Q: What does r²SCAN ΔSCF on r²SCAN+rVV10 geometries give for a surface Mo atom (bonded to 10 Mo, and to N of the adsorbate; 0.1 Å above the adsorbate-free surface's top heavy atom; one of 2 alike) beside the adsorbed product of the step N2H4 → NHNH2* + H* (N2H4 dissociates at a bond to H) on Mo(110) (clean surface) (coverage 0.89 per nm²) (remark: the product may have lower forms)?
A: The Mo 3d5/2 binding energy (referenced to the Fermi level, calibrated to one measured line) is 227.77 eV, the Mo 3d5/2 CLS relative to the substrate component is -0.12 eV, the Mo 3d5/2 CLS in the initial-state approximation, relative to the substrate peak is -0.03 eV and the final-state component of the Mo 3d5/2 CLS (referenced to the substrate line) is -0.09 eV.

Q: What does PBE0-D3(BJ)//ωB97X-D3(BJ) give for the gas-phase dissociation SiFClI → SiFI + Cl (remark: not checked against measurements)?
A: The BDE at 0 K is 3.00 eV.

Q: What does r²SCAN+rVV10 give for NH₂ adsorbate on the clean (110) face of rutile-structured TiO₂ (coverage 0.87 per nm², intact)?
A: The surface deformation energy is 0.20 eV, the adsorbate deformation energy is 0.05 eV, the adsorbate-surface interaction energy E_int at the adsorbed geometry is -1.51 eV, the non-local van der Waals contribution to the adsorption energy is -0.15 eV, the change in vibrational zero-point energy (ZPE) due to adsorption is 0.12 eV and the highest adsorbate harmonic frequency is 3527 1/cm.

Q: What does HSE06-D3//r²SCAN+rVV10 give for SiH₂I₂ adsorbed on the bare a-InGaZnO₄ surface (a = amorphous) (coverage 0.86 per nm², intact) (remark: not checked against measurements; one small patch, and a learned potential made the glass; at best metastable, as a reacted form is lower in r2SCAN+rVV10)?
A: The binding energy to the surface (negative if bound) is -1.91 eV.

Q: What does PBE0-D3(BJ)/SMD//B3LYP-D4 give for the wet-etch step in which HF and H₃O⁺ in water jointly break the Si-O bond of the SiO₂ cluster model SiF₃-OSi(OH)₃ (3 further explicit waters, etchant at 1 mol/L, its parts already together, associative path) (remark: this method missed its lab check; the change with temperature is unreliable)?
A: The log10(k_Eyring/s⁻¹) per bond at 80 °C with 1 mol/L pre-associated etchant is 4.1.

Task: estimate the unimolecular rate theory on ωB97M(2)//PBE0-D3(BJ) result for gaseous WCl6 (10 Pa in 100 Pa of N2) (remark: the same calculation in ωB97M-V missed its lab check on main-group rates; spin-orbit coupling is treated only roughly).
Answer: upper bound on the total one-step unimolecular decomposition rate constant, as log10(k/s⁻¹), at 100 °C -10.6, upper bound on the total one-step unimolecular decomposition rate constant, as log10(k/s⁻¹), at 200 °C -4.7, upper bound on the total one-step unimolecular decomposition rate constant, as log10(k/s⁻¹), at 300 °C -1.1, upper bound on the total one-step unimolecular decomposition rate constant, as log10(k/s⁻¹), at 400 °C 1.1 and temperature at which the upper bound on the total single-step unimolecular decomposition rate constant reaches 0.01 s⁻¹ 270 °C

Q: What does ωB97M-V with measured sublimation enthalpies give for the reaction PtCl2(CO)2(g) + H2(g) → Pt(s) + 2 CO(g) + 2 HCl(g) (remark: this method missed its lab check)?
A: The ΔH_r at 298 K is -0.10 eV.

Q: What does scalar-relativistic ωB97M-V give for a free pair of neutral arsenic and tin atoms (lowest electronic state found, relative to the separate atoms) (remark: not checked against measurements)?
A: The energy relative to the separated atoms at R = 2.2 Å is -2.057 eV.

Q: What does harmonic transition-state theory on r²SCAN+rVV10//rev-vdW-DF2 give for the splitting of adsorbed (CH₃)₃CN into adsorbed CH₃C(CH₂)(CH₃)N and one hydrogen adatom on the silicon-terminated (101̄1) plane of hexagonal MoSi₂ (remark: the same calculation in rev-vdW-DF2 missed its lab check on barriers; the surface itself rearranges)?
A: The log10(k_1/s⁻¹), forward step, T = 200 °C is -4.7, the log10(k_1/s⁻¹), forward step, T = 300 °C is -1.8, the log10(k_1/s⁻¹), forward step, T = 400 °C is 0.4 and the log10 k_b (s⁻¹ per site, unit coverages) at 300 °C is -1.1.

Task: estimate the transition-state theory on r²SCAN+rVV10 with PBEsol's prefactor result for a single Cu adatom at a B-type step on Cu(111) with W in every other edge site (remark: this method missed its lab check on barriers; the added element's arrangement is assumed).
Answer: single-path rate of adatom descent at the step via the hopping mechanism at 25 °C 3.8e+07 s⁻¹, single-path rate of adatom descent at the step via the hopping mechanism at 100 °C 3.5e+08 s⁻¹, single-path rate of adatom descent at the step via the hopping mechanism at 250 °C 4.4e+09 s⁻¹ and single-path rate of adatom descent at the step via the hopping mechanism at 400 °C 1.8e+10 s⁻¹

Task: estimate the CCSD(T)//ωB97X-D3(BJ) result for the gas-phase dissociative electron attachment e⁻ + InMe2Cl → InMe2⁻ + Cl (remark: not checked against measurements).
Answer: thermochemical onset at 0 K 3.00 eV

Task: estimate the transition-state theory with Eckart tunneling on r²SCAN-D4//ωB97X-D3(BJ) result for the protonolysis reaction TiF₄(g) + HCOOH(g) → Ti(HCOO)F₃(g) + HF(g) (remark: the same calculation in ωB97M-V missed its lab check on rates).
Answer: log₁₀ of the second-order rate constant (cm³ molecule⁻¹ s⁻¹) in the infinite-pressure limit at 100 °C -17.2, log₁₀ of the second-order rate constant (cm³ molecule⁻¹ s⁻¹) in the infinite-pressure limit at 200 °C -16.4, log₁₀ of the second-order rate constant (cm³ molecule⁻¹ s⁻¹) in the infinite-pressure limit at 300 °C -15.9 and log₁₀ of the second-order rate constant (cm³ molecule⁻¹ s⁻¹) in the infinite-pressure limit at 400 °C -15.5

Q: What does binary-encounter-Bethe (BEB) theory on Hartree-Fock orbitals with an ωB97M-V threshold give for gaseous GaPhCl2 (name: dichloro(phenyl)gallium) (remark: not checked against measurements)?
A: The total electron-impact ionization cross section at 10 eV is 0.0949 Å², the total electron-impact ionization cross section at 12 eV is 0.743 Å², the total electron-impact ionization cross section at 15 eV is 2.83 Å², the total electron-impact ionization cross section at 20 eV is 7.30 Å², the total electron-impact ionization cross section at 30 eV is 13.7 Å² and the total electron-impact ionization cross section at 50 eV is 19.2 Å².

Q: What does r²SCAN+rVV10 give for Pt single atom + V_S(top) in free-standing 1T-ZrS₂ monolayer (where it lands from below)?
A: The QTAIM charge of Pt is -0.50 e, the minimum Pt–S separation is 2.35 Å and the minimum Pt–Zr separation is 2.70 Å.

Q: What does r²SCAN+rVV10 give for AlN (wurtzite), Mg content 6.25% and W content 2.08% of cation sites (stress-free, one quasi-random Al44Mg3WN48 cell) (remark: this method missed its lab check)?
A: The piezoelectric coupling coefficient k_t^2 is 8.6 %.

Q: What does ωB97X-D3(BJ) give for the TS of the protolysis Co(CH₂CHCH₂)(CO)₃(g) + HCOOH(g) → Co(HCOO)(CO)₃(g) + CH₃CHCH₂(g) (singlet path)?
A: The d(Co–C) of the breaking bond is 2.11 Å, the breaking-bond Co-C MBO is 0.78, the d(H–O) of the breaking bond is 1.31 Å, the breaking-bond H-O MBO is 0.36, the d(Co–O) of the forming bond is 2.16 Å and the MBO of the forming Co–O bond is 0.31.

Q: What does optB86b-vdW on r²SCAN geometries give for Si impurity in diniobium nitride (space group P3̄1m) (rich limits set by the pure elements or spontaneous vacancies, ignoring other compounds) (remark: not checked against measurements; a lower, disordered structure isn't counted; this route is in doubt)?
A: The activation energy for interstitial diffusion at equilibrium under Nb-rich conditions, referenced to the most stable site is 3.72 eV and the activation energy for interstitial diffusion at equilibrium under N-rich conditions, referenced to the most stable site is 4.29 eV.

Task: estimate the r²SCAN+rVV10 result for Ba:HfO₂ in the non-polar Pbcn phase, with Ba on 3.12% of cation sites and compensating V_O on 1.56% of O sites (stress-free, one quasi-random Hf31BaO63 cell).
Answer: cell volume normalised by the number of cation sites 36.58 Å³

Task: estimate the LDA result for Pca2₁ HfO₂ with 6.25% In on cation sites, compensated by vacancies on 1.56% of O sites ((001) film at +2% biaxial strain, one quasi-random Hf30In2O63 cell) (remark: not checked against measurements).
Answer: ⟨ε^S⟩, static relative permittivity 22.7, static dielectric constant normal to the film at fixed strain 22.7, ε_∞ (mean) 5.12, clamped static relative permittivity along a (long axis) 20.0, ε_b at fixed strain (static) 25.5 and ε_cc(0) at fixed strain, c being the polar axis 22.7

Q: What does transition-state theory on HSE06-D3(BJ)//r²SCAN+rVV10 give for the reaction O-H* + Hf(NEtMe)4 → O-Hf(NEtMe)3* + HNEtMe (Hf(NEtMe)4 = tetrakis(ethylmethylamido)hafnium) on hydroxylated m-ZrO₂(1̄11) with 4.5 bridging OH/nm² (1.33 nm² cell, gas at 10 Pa) (remark: r2SCAN+rVV10 missed its lab check on sticking probabilities; includes a rearrangement of the surface; with estimated vibrations)?
A: The log10(k/s⁻¹) from the adsorbed state at 250 °C is 11.3.

Task: estimate the B2GP-PLYP-D3(BJ)//ωB97X-D3(BJ) result for the gas-phase dissociation SiH3(hmds) → SiH3 + hmds (hmds: bis(trimethylsilyl)amido) (remark: not checked against measurements).
Answer: BDE at 0 K 4.63 eV

Task: estimate the HSE result for a silicon vacancy near the interface between SiO₂ and Si₀.₇₅Ge₀.₂₅(001) strained to the Si lattice (0.6 Å into the Si0.75Ge0.25 from interface 2, at a site bonded to 2 O + 2 Si) (remark: one site in one model; one charge is only metastable; includes a wider rearrangement of the stack; not converged with the cell's size; this method missed its lab check).
Answer: thermodynamic charge transition level ε(+1/0) referenced to the Si₀.₇₅Ge₀.₂₅ valence band maximum -0.06 eV, thermodynamic transition level (+1/0), energy below the conduction band edge of Si₀.₇₅Ge₀.₂₅ 0.97 eV, thermodynamic charge-state transition energy (+1/0) measured from the valence band top of amorphous SiO₂ 4.33 eV, conduction band minimum of amorphous SiO₂ minus the (+1/0) charge transition level 3.14 eV, thermodynamic charge transition level ε(0/-1) referenced to the Si₀.₇₅Ge₀.₂₅ valence band maximum 1.60 eV and thermodynamic transition level (0/-1), energy below the conduction band edge of Si₀.₇₅Ge₀.₂₅ -0.69 eV

Task: estimate the ωB97M(2)//PBE0-D3(BJ) result for the gas-phase reaction AlH2(EtCp) → AlH2(CH3) + cyclo[C(CH2)CHCHCHCH] (remark: the same calculation in ωB97M-V missed its lab check on main-group barriers; a bond opens before this saddle, over an unknown barrier).
Answer: enthalpy barrier at 298 K for one step 211.7 kJ/mol

Q: What does r²SCAN+rVV10 give for the etch step *IrO + *O → IrO2(g) (the Ir is an adatom, and takes O from the terrace) on Ir(111) with 8.8×10¹⁴ O/cm² on its terrace (1.02 nm² cell)?
A: The interatomic Ir-O distance in the activated complex (bond made by the reaction) is 2.51 Å, the Ir-O interatomic distance at the saddle point, shorter of two bonds the reaction breaks is 2.43 Å, the Ir-O interatomic distance at the saddle point, longer of two bonds the reaction breaks is 3.57 Å and the ω_imag at the TS, lower bound on its absolute value is 248 1/cm.